Computed values

| Formula | Symmetry | System | Theory | Remark | Result |
|---|---|---|---|---|---|
| Ga2O3 in the amorphous phase | - | Ga atom (bonded to 4 O and 1 H; to 5 O without the defect; 1.92 Å from the defect) at an O vacancy holding one H (charge +1; as H on metal; the missing O was bonded to 3 Ga; nearest metals Ga at 1.9 Å, Ga at 2.0 Å, Ga at 2.4 Å, Ga at 2.8 Å and Ga at 3.6 Å) | r2SCAN meta-GGA | not checked against measurements; a learned potential made the glass; without the cell's charged background, about 0.2 eV higher per unit of positive charge; with the core hole its sign may differ | Ga 1s XPS binding energy shift (initial-state approximation) referenced to the mean of all Ga sites in the defect-free film 0.77 eV; defect-induced initial-state shift in the Ga 1s binding energy of the same atom 0.65 eV |
| cubic trimolybdenum silicide | Pm-3n, cubic | Co impurity, Δμ_i ≤ 0 and vacancy E_f ≥ 0 as the only bounds on the rich limits, no limits from other compounds | PBEsol on r2SCAN geometries | the same calculation in r2SCAN missed its lab check; this route is in doubt | Mo-rich equilibrium activation enthalpy of diffusion via V_Mo, with its most stable site as the zero of energy 5.14 eV; Q (V_Mo mechanism, equilibrium, Si-rich, from the most stable site) 3.68 eV |
| β-Si3N4(0001) terminated with 6.0 NH2 and 6.0 NH groups per nm² | - | reaction N-SiH2(NHtBu)* + H → N-SiH2* + tBuNH2 (ligand's removal by a hydrogen atom; following N-H* + SiH2(NHtBu)2 → N-SiH2(NHtBu)* + tBuNH2; the grafted Si is bonded to one NH of the surface), simulation cell of area 1.50 nm² | rev-vdW-DF2//r2SCAN+rVV10 | not checked against measurements | reaction energy with reactants and products at infinite separation -0.28 eV |
| 4H-silicon carbide | - | Mg-Al pair (MgSi–AlSi), 4H polytype, charge -1, spin 1, on the hexagonal site of Si and the quasi-cubic site of Si, about Cs symmetry, nucleus: Si with 4 C at 1.82 to 1.90 Å, 1.82 Å from the atom with the most spin, mean of 2 alike | PBEsol on HSE06 geometries | - | Voronoi atomic spin population ρ 0.011 electrons |
| TiAl | P4/mmm | cleavage on the (100) plane, L10 structure, cut between atomic planes 1.99 Å apart, with Ti and Al outermost on both sides | r2SCAN meta-GGA | r2SCAN probably overstates the clean faces' magnetism | unrelaxed E_sep (opening δ = 0.15 Å) 0.082 J m⁻²; unrelaxed E_sep (opening δ = 0.3 Å) 0.290 J m⁻²; unrelaxed E_sep (opening δ = 0.45 Å) 0.553 J m⁻²; unrelaxed E_sep (opening δ = 0.6 Å) 0.869 J m⁻²; unrelaxed E_sep (opening δ = 0.71 Å) 1.115 J m⁻²; unrelaxed E_sep (opening δ = 0.8 Å) 1.323 J m⁻² |
| Pca2₁ Hf0.5Zr0.5O2 with 3.12% Sr on cation sites, compensated by vacancies on 1.56% of O sites | - | (001) film, -1% biaxial strain, Zr16Hf15SrO63 SQS cell, homogeneous polarization switching via the tetragonal phase | GGA-PBEsol | not checked against measurements | polarization switching barrier 53.1 meV per formula unit; end-point energy difference of the switching path (final minus initial) at fixed dopant arrangement 29.1 meV per formula unit; P_s = ΔP/2 along the c axis 51.9 μC/cm2 |
| second transition state in the aqueous cleavage of the Si-N bond of Si(OSiH3)2(NH2)-NHSiH3 (a cluster model of silicon oxynitride) by H3PO4 with H3O⁺ | - | 3 further explicit waters, etchant at 1 mol/L, its parts already together, associative path; at this point: H transfer | B3LYP-D4/C-PCM | - | internuclear distance of the scissile Si–N bond to the leaving group 1.799 angstrom; imag. freq. (abs. value) 966 cm⁻¹ |
| clean Cu(110) surface after addition of 11.2 N/nm² | - | recoil ejection of N from the surface, T = 0 K, cell area A = 0.72 nm², E_recoil = 6.331 eV, outward and ⊥ surface, outermost N bound to 4 substrate Cu atoms, single trajectory | r2SCAN molecular dynamics | - | site-projected magnetic moment of the N (atomic spheres) at 5.9 fs 0.00 Bohr magnetons; site-projected magnetic moment of the N (atomic spheres) at 12.77 fs 0.56 Bohr magnetons; site-projected magnetic moment of the N (atomic spheres) at 20.36 fs 1.05 Bohr magnetons; site-projected magnetic moment of the N (atomic spheres) at 33.13 fs 1.69 Bohr magnetons; site-projected magnetic moment of the N (atomic spheres) at 48.68 fs 1.83 Bohr magnetons; site-projected magnetic moment of the N (atomic spheres) at 65.52 fs 1.89 Bohr magnetons |
| gas-phase dissociative ionization e⁻ + LaEt2(OH) → LaEt(OH) + C2H5⁺ + 2 e⁻ | - | - | r2SCAN-D4//ωB97X-D3(BJ) | not checked against measurements | thermochemical onset at 0 K 10.57 eV |
| rearranged form of bare monoclinic HfO2(001), then modified (O replaced by 2 Cl: 5.7 per nm²) | - | recoil ejection of HfCl4 from the surface, kick along the outward normal to the group HfCl4 as a whole with ligands that it shared with its neighbours, which has 1 Hf-O and 2 Cl-Hf bonds to the surface and whose Hf lies 1.98 Å below the highest atom, 1.06 nm² cell at 0 K | r2SCAN molecular dynamics | not checked against measurements | estimated asymptotic outward kinetic energy of HfCl4 for an initial recoil energy of 4.328 eV 0.55 eV; estimated asymptotic outward kinetic energy of HfCl4 for an initial recoil energy of 6.089 eV 2.02 eV |
| germanium at the coincidence-lattice interface of copper (111) with the tantalum-terminated (0001) face of WC-type TaN | - | one impurity atom per 0.66 nm², near-coincidence match of 4:3 surface cells, in-plane rotation 30°, misfit accommodated by straining TaN -0.6% and -0.6% | RPBE | the same calculation in r2SCAN missed its lab check; an idealized interface, with no sites tried inside the TaN; the conductor would break within itself first | solute-induced change in the work of separation per solute atom in the Rice-Wang model, solute on the TaN side after fracture (negative = embrittling) -0.81 eV |
| MgF2(110) facet | - | reaction Mg(dmae)* + F* + Hdmae(g) → Mg(dmae)2* + HF(g) (dmae = 2-dimethylaminoethoxide) at a top Mg atom (originally bonded to 5 F), cell area 1.58 nm² | HSE06-D3(BJ)//r2SCAN+rVV10 | not checked against measurements; a state may be metastable | energy of reaction for ligand uptake 0.12 eV |
| gas-phase dissociative ionization e⁻ + Zr(OMe)4(PH3) → Zr(OMe)4⁺ + PH3 + 2 e⁻ | - | - | B2GP-PLYP-D3(BJ)//ωB97X-D3(BJ) | not checked against measurements | thermochemical onset at 0 K 9.20 eV |
| H2O2 oxidation of the Si-Si bond in SiH3-SiH3, a cluster model of silicon, in water | - | stepwise oxidation mechanism, 4 additional explicit waters, etchant concentration 1 mol/L | r2SCAN-D4/SMD//B3LYP-D4 | this method missed its lab check | ΔG‡ at 25 °C (maximum rise in G from the reactants or any prior minimum) 84.4 kJ/mol; log10 of the per-bond transition state theory rate in s⁻¹ at 25 °C in 1 M etchant -2.0 |
| amorphous SiO2 surface carrying 4.1 × 10¹⁴ OH/cm² | - | band of the Si-O stretch of OH bonded to Si (mixed with the antisymmetric Si-O stretch of OH bonded to Si; bend of OH bonded to Si; the higher in wavenumber of 2 such; one mode per cell), simulation cell of 1.5 nm² | r2SCAN+rVV10 | not checked against measurements; one small patch, and a learned potential made the glass | infrared intensity I_⊥ (per cell, field perpendicular to the surface plane) 7.2 km/mol |
| cubic ordered Ga0.25Al0.75P | P-43m, cubic | Sc at the Al position (ScAl), ordered alloy, elemental reference states for all atomic chemical potentials | r2SCAN with HSE06 band edges | not checked against measurements | energy of defect formation with the Fermi level at the gap centre -0.21 eV; most stable charge state with the Fermi level at midgap 0.00 e |